[r2SCAN meta-GGA] tetragonal ScSbO4 (I4_1md, no. 109), neutral missing Sb atom, 24-atom cell: net spin magnetic moment per cell = 5 μB, largest local magnetic moment (spin contribution) = 0.760 μB
[r2SCAN+rVV10] PdSe2O5 (C2/c), Cu substituting for Pd, 1 in 4: net spin magnetic moment per cell = 1 μB, largest local magnetic moment (spin contribution) = 0.665 μB
[DFT (PBEsol)] orthorhombic Mg2InSbN4 (Pmn2_1, no. 31), Ge-on-Sb substitution, 1 in 4 (remark: doubtful: the moment doesn't fit the electron count, so bands are partly filled on this k-mesh): net spin magnetic moment per cell = 0.879 μB, largest local magnetic moment (spin contribution) = 0.127 μB
[MS0] tetragonal Rb2TeO2F4 (I4/m, no. 87), neutral missing Rb atom, 36-atom cell: net spin magnetic moment per cell = 1.001 μB, largest local magnetic moment (spin contribution) = 0.140 μB
[DFT (PBEsol)] monoclinic Zr2N2O (C2/m, no. 12), neutral missing Zr atom (6-fold site), 30-atom cell (remark: doubtful: the moment doesn't fit the electron count, so bands are partly filled on this k-mesh): net spin magnetic moment per cell = 2.914 μB, largest local magnetic moment (spin contribution) = 0.575 μB
[DFT-LDA] MoO3-II (P21/m), P substituting for Mo, 1 in 8: net spin magnetic moment per cell = 1 μB, largest local magnetic moment (spin contribution) = 0.571 μB
[DFT (PBEsol)] CsCl-type PdIn, Fe-on-Pd substitution, 12.5% Fe (remark: doubtful): net spin magnetic moment per cell = 1.818 μB
[DFT (PBEsol)] orthorhombic Sb2SeTe2 (Pnma, no. 62), As-on-Se substitution, 1 in 8 (remark: doubtful: the moment doesn't fit the electron count, so bands are partly filled on this k-mesh): net spin magnetic moment per cell = 0.695 μB, largest local magnetic moment (spin contribution) = 0.220 μB
[PBEsol+D3(BJ)] monoclinic GaAl3As2P2 (Pm, no. 6), neutral missing Ga atom, 32-atom cell (remark: doubtful: the moment doesn't fit the electron count, so bands are partly filled on this k-mesh): net spin magnetic moment per cell = 1.886 μB, largest local magnetic moment (spin contribution) = 0.329 μB
[PBEsol+SOC] cubic barium metastannate (Pm-3m, no. 221), Ru-on-Sn substitution, 1 in 8: net spin magnetic moment per cell = 2.062 μB, largest local magnetic moment (spin contribution) = 1.394 μB, largest absolute orbital contribution to an atom's magnetic moment = 0.319 μB
[r2SCAN+rVV10] wurtzite-derived beryllium silicon nitride, Co-on-Be substitution, 1 in 8: net spin magnetic moment per cell = 3 μB, largest local magnetic moment (spin contribution) = 2.336 μB
[DFT (PBEsol)] cubic NaYCo4O8 (F-43m, no. 216), neutral missing Co atom, 28-atom cell: net spin magnetic moment per cell = 3.002 μB, largest local magnetic moment (spin contribution) = 0.521 μB
[DFT (PBEsol)] rhombohedral Cd6HgTe7 (R3m, no. 160), neutral Cd-on-Te antisite (site 2 of 7), 42-atom cell (remark: doubtful): net spin magnetic moment per cell = 0.169 μB, largest local magnetic moment (spin contribution) = 0.018 μB
[AM05] rhombohedral ScAlN2 (R3m, no. 160), C-on-N substitution (next to 4 Sc), 1 in 16: net spin magnetic moment per cell = 0.998 μB, largest local magnetic moment (spin contribution) = 0.320 μB
[HSE06 hybrid DFT] elpasolite Rb2NaTiF6, O-on-F substitution, 1 in 24: net spin magnetic moment per cell = 3 μB, largest local magnetic moment (spin contribution) = 0.774 μB
[r2SCAN+D3(BJ)-ATM] rhombohedral indium gallium zinc oxide (R3m, no. 160), Na-on-In substitution, 1 in 7: net spin magnetic moment per cell = 2 μB, largest local magnetic moment (spin contribution) = 0.182 μB
[r2SCAN+D3(BJ)] RaSnF6 (R-3), neutral F vacancy, 24-atom cell: net spin magnetic moment per cell = 1 μB, largest local magnetic moment (spin contribution) = 0.154 μB
[HSE12s] CrPO5, S-on-P substitution in a sheet, 1 in 4: net spin magnetic moment per cell = 5 μB
[mBJ] c-trizirconium tetranitride, Rh-on-Zr substitution, 16.7% Rh: net spin magnetic moment per cell = 1 μB, largest local magnetic moment (spin contribution) = 0.490 μB
[DFT (PBEsol)] ScGaO3 (R3), neutral Ga interstitial, 40-atom cell: net spin magnetic moment per cell = 1 μB, largest local magnetic moment (spin contribution) = 0.106 μB
[r2SCAN+D3(BJ)] 4H-zinc monosulfide, Rh-on-Zn substitution (site 2 of 2), 1 in 16: net spin magnetic moment per cell = 3 μB, largest local magnetic moment (spin contribution) = 1.739 μB
[DFT (PBEsol)] rhombohedral Sc7NiI12 (R-3, no. 148), neutral Sc interstitial, 40-atom cell (remark: doubtful): net spin magnetic moment per cell = 0.215 μB, largest local magnetic moment (spin contribution) = 0.169 μB
[r2SCAN meta-GGA] trigonal W2Mo2STe7 (P3m1, no. 156), neutral missing Te atom (site 5 of 7), 36-atom cell: net spin magnetic moment per cell = 2.019 μB, largest local magnetic moment (spin contribution) = 0.648 μB
[r2SCAN meta-GGA] corundum-type In2O3 (R-3c), V substituting for In, 1 in 16: net spin magnetic moment per cell = 1.926 μB, largest local magnetic moment (spin contribution) = 1.602 μB
[r2SCAN meta-GGA] CaV2O5 (Pmmn), La substituting for Ca, 1 in 4 (remark: doubtful): net spin magnetic moment per cell = 0.005 μB, largest local magnetic moment (spin contribution) = 1.192 μB
[HSE06 hybrid DFT] monoclinic Ba2V3O9 (P2_1, no. 4), Mo-on-vanadium substitution (site 2 of 3), 1 in 6: net spin magnetic moment per cell = 3 μB
[r2SCAN meta-GGA] BaLaAlS4 (P21/m), Sn substituting for Al, 1 in 4: net spin magnetic moment per cell = 1 μB, largest local magnetic moment (spin contribution) = 0.183 μB
[HSEsol] orthorhombic TaWV2Se8 (Imm2, no. 44), Sb-on-vanadium substitution, 1 in 4: net spin magnetic moment per cell = 4.01 μB, largest local magnetic moment (spin contribution) = 1.477 μB
[r2SCAN+rVV10] orthorhombic plumbous oxide (P2_12_12_1, no. 19), In-on-Pb substitution (site 2 of 2), 1 in 16: net spin magnetic moment per cell = 1 μB, largest local magnetic moment (spin contribution) = 0.117 μB
[r2SCAN meta-GGA] thortveitite-type Sc2Ge2O7 (C2/m), Be substituting for Ge, 1 in 6: net spin magnetic moment per cell = 2 μB, largest local magnetic moment (spin contribution) = 0.477 μB
[r2SCAN+rVV10] rhombohedral Ag2TcI6 (R-3, no. 148), Re-on-Tc substitution, 1 in 4 (remark: doubtful: the cells may be in different spin or electronic states, so their differences needn't come from the stated change): net spin magnetic moment per cell = 6 μB
[DFT (PBEsol)] triclinic K3ReC4N4O2 (P-1, no. 2), neutral missing O atom, 28-atom cell: net spin magnetic moment per cell = 2 μB